Calculated properties

crystal & symmetry & system & theory & work function [eV] \\
\hline
Sb3 Zn1 Zr5 & P6$_{3}$/mcm, no. 193 & (0001)-oriented surface, top layer Zr$_{3}$Sb$_{3}$, then Zr$_{2}$Zn & r²SCAN & 3.78 \\
Al1 Ge3 Y2 & Pnma, no. 62 & (001)-oriented surface, top layer Y, then Al & r²SCAN & 3.19 \\
D03 LaMg$_{3}$ & - & (111)-oriented surface, top layer half a layer of Mg, then La & r²SCAN & 3.04 \\
C15 ZrZn2 & Fd-3m & (111) surface, ending in 3 Zn over Zr & r²SCAN & 4.65 \\